DFT results

B1WC run on Mg₂Zn₂STe₃ (space group R3m) finished: theoretical band gap = 1.38 eV
MS-B86bl run on BaP₂O₄H₄ (space group Ccce), uniaxial [001] strain of +0.5% finished: mean electron mass = 0.73 electron masses
PET-OMAD-S (machine-learned potential) run on WTi₂Si₂C₅ (space group R3m) finished: volume = 11.9 Å³ per atom
HSE06 run on CoNi₂Ga (space group P4/mmm) finished: density of states within about 0.2 eV of the Fermi level = 0.323 states/eV per atom, spin polarisation near the Fermi level = -18.01 %, largest spin moment on one atom = 2.064 μB
PET-OMat-S (machine-learned potential) run on La2Rh4FeP3 (space group P-4m2) finished: energy of formation = -0.97 eV per atom
AM05 run on Sc₅SeP₄ (space group R-3m) finished: density of states within about 0.2 eV of the Fermi level = 0.225 states/eV per atom
r2SCAN run on TiNb₂Mo₃ (space group Cmmm), -0.75% equibiaxial strain in (010) finished: lattice constant a = 4.487 Å, lattice constant b = 13.73 Å, lattice constant c = 3.176 Å, density = 8.853 g/cm³, mean distance to the nearest neighbour = 2.749 Å, shortest distance from Mo to its first shell of neighbours = 2.749 Å
LDA run on C₆H₁₀ClNPbS₂ (space group P-1) (remark: doubtful) finished: mean electron mass = 1.28 electron masses